DFT results

ωB97X-D3(BJ) run on gas-phase proton-transfer reaction SiHCl₃ + HBr → SiBrCl₃ + H₂ finished: entropy change of the reaction at 298 K and 1 bar = -28.1 J/(mol K), ZPE contribution to the enthalpy of reaction = -9.2 kJ/mol
ωB97X-D3(BJ) run on gas-phase ligand exchange WOF4 + Al(N(CH3)2)3 → WO(N(CH3)2)F3 + Al(N(CH3)2)2F finished: entropy change of the reaction at 298 K and 1 bar = 33.5 J/(mol K), ZPE contribution to the enthalpy of reaction = 0.1 kJ/mol